First-principles data

- monoclinic zirconium(IV) oxide, vacant O site, charge -1, spin 1/2, on the O site with 4 Zr at a mean 2.21 Å, about C1 symmetry, nucleus: Zr with 6 O at 2.07 to 2.26 Å, 3.43 Å from the atom with the most spin: DFT-HSE06 (remark: hardly checked against measurements for such a metal; the orbital term is left out, and may be large; the isotropic part lacks core polarization) anisotropic component (A∥ − A_iso)/2 of the ⁹¹Zr hyperfine tensor -4.59 MHz
- ordered Hf0.5Zr0.5O2 (space group Pc), Fe atom occupying a Hf lattice site, polar orthorhombic phase, Hf and Zr in alternate (001) planes, charge -1, spin 5/2, about C1 symmetry, nucleus: Zr with 7 O at 2.02 to 2.29 Å, 3.59 Å from the atom with the most spin: DD-PBE0 on HSE06 geometries (remark: hardly checked against measurements for such a metal; the isotropic part lacks core polarization) anisotropic component (A∥ − A_iso)/2 of the ⁹¹Zr hyperfine tensor -0.31 MHz